PBEsol run on (111)-oriented cubic Ag2O surface [Pn-3m, no. 224], 8.1 Å thick film finished: surface energy γ = 0.60 J m-2
SCAN run on alpha-cristobalite GeO2 [P41212], (001) surface, 10.8 Å film (remark: doubtful: it includes the strain energy of another functional's geometry) finished: surface energy γ = 1.71 J m-2
PBE run on (111)-oriented AgSn2 surface [Fm-3m, no. 225], 11.8 Å thick film finished: surface energy γ = 0.41 J m-2
revPBE run on Ni2GeSi [Pmc21], (010) surface, 5.6 Å film (remark: doubtful: it includes the strain energy of another functional's geometry) finished: surface energy γ = 1.86 J m-2
RPBE run on HfSiS [P4/nmm], (100) surface, 3.5 Å film (remark: doubtful: it includes the strain energy of another functional's geometry) finished: surface energy γ = 0.80 J m-2
SevenNet-0 (machine-learned potential) run on (11-20)-oriented Cu2InAlO4 surface [R-3m, no. 166], 7.7 Å thick film finished: surface energy γ = 0.60 J m-2
MACE-MPA-0 (machine-learned potential) run on Ni [Fm-3m], (111) surface, 4.1 Å film finished: surface energy γ = 1.88 J m-2; vs experimental value: Ni (fcc, Fm-3m): mean surface energy 2.27 J/m² (best value, extrapolated to 0 K)
PBEsol run on (110)-oriented YHg surface [Pm-3m, no. 221], 7.8 Å thick film finished: surface energy γ = 1.03 J m-2
PET-OMAD-S (machine-learned potential) run on Cs2O [R-3m], (11-20) surface, 4.3 Å film finished: surface energy γ = 0.11 J m-2
PBEsol run on (11-20)-oriented ZrWC2 surface [P-6m2, no. 187], 6.2 Å thick film finished: surface energy γ = 3.51 J m-2
PBEsol run on (101)-oriented Zr2Ir surface [I4/mcm, no. 140], 4.3 Å thick film finished: surface energy γ = 1.91 J m-2
SevenNet-l3i5 (machine-learned potential) run on (100)-oriented TiMoSi2 surface [Pmn21, no. 31], 3.9 Å thick film finished: surface energy γ = 1.71 J m-2
r2SCAN run on (010)-oriented CoCuGaAs surface [Pmn21, no. 31], 11.5 Å thick film finished: surface energy γ = 1.73 J m-2
PBEsol run on (110)-oriented zinc-blende HgSe surface, 13.0 Å thick film finished: surface energy γ = 0.20 J m-2
SCAN run on (11-20)-oriented CuPt-ordered GaP0.5As0.5 surface, 8.0 Å thick film (remark: doubtful: it includes the strain energy of another functional's geometry) finished: surface energy γ = 0.78 J m-2
PBEsol run on (11-20)-oriented CoZnOS surface [P3m1, no. 156], 5.2 Å thick film finished: surface energy γ = 0.20 J m-2
MEAM (force field) run on (10-10)-oriented Ti surface [P6/mmm, no. 191], 14.5 Å thick film finished: surface energy γ = 2.77 J m-2; vs experimental value: Ti (P63/mmc): mean surface energy 1.7 J/m²
PBEsol run on (110)-oriented VNbO4 surface [I41md, no. 109], 4.7 Å thick film finished: surface energy γ = 1.05 J m-2
PBE run on theta-Al2O3 [C2/m], (110) surface, 8.6 Å film finished: surface energy γ = 1.79 J m-2; vs experimental value: Al2O3 (phase not stated): mean surface energy 0.905 J/m² (polycrystal)
PBE run on (100)-oriented Ru2CSi surface [P21, no. 4], 8.8 Å thick film (remark: doubtful: it includes the strain energy of another functional's geometry) finished: surface energy γ = 1.94 J m-2
PET-MAD-S 1.6 (machine-learned potential) run on (11-20)-oriented TiNb2MoN4 surface [P-6m2, no. 187], 5.8 Å thick film finished: surface energy γ = 2.71 J m-2
PBE run on (110)-oriented monoclinic Cr3Se4 surface, 3.5 Å thick film finished: surface energy γ = 0.40 J m-2
PBE run on (110)-oriented CsCl-type RuAl surface, 6.3 Å thick film (remark: doubtful: it includes the strain energy of another functional's geometry) finished: surface energy γ = 2.17 J m-2
r2SCAN+D3(BJ) run on (100)-oriented GaAl2 surface [C2/m, no. 12], 7.0 Å thick film (remark: doubtful: it includes the strain energy of another functional's geometry) finished: surface energy γ = 0.83 J m-2
revTPSS run on (001)-oriented ordered Hf0.5Zr0.5O2 surface [P21/c, no. 14], 5.4 Å thick film (remark: doubtful: it includes the strain energy of another functional's geometry) finished: surface energy γ = 1.31 J m-2
PBEsol+SOC run on trigonal Te [P3121], (0001) surface, 4.0 Å film (remark: doubtful: it includes the strain energy of another functional's geometry) finished: surface energy γ = 0.48 J m-2
PBEsol run on (100)-oriented MgZn2O3 surface [C2, no. 5], 4.8 Å thick film finished: surface energy γ = 1.25 J m-2
PBE run on (11-20)-oriented ordered HgS0.5Se0.5 surface [P3m1, no. 156], 8.5 Å thick film (remark: doubtful: it includes the strain energy of another functional's geometry) finished: surface energy γ = 0.10 J m-2
r2SCAN run on (101)-oriented NiIn2 surface [I4/mcm, no. 140], 4.2 Å thick film (remark: doubtful: it includes the strain energy of another functional's geometry) finished: surface energy γ = 0.82 J m-2
PBEsol run on (110)-oriented TiVN2 surface [P4/mmm, no. 123], 8.3 Å thick film finished: surface energy γ = 1.30 J m-2
SevenNet-l3i5 (machine-learned potential) run on (0001)-oriented hcp Fe surface, 3.8 Å thick film finished: surface energy γ = 1.41 J m-2; vs experimental value: Fe (bcc, Im-3m): mean surface energy 2.1 J/m²
PBE run on CdInAlO4 [R3m], (11-20) surface, 6.7 Å film finished: surface energy γ = 0.74 J m-2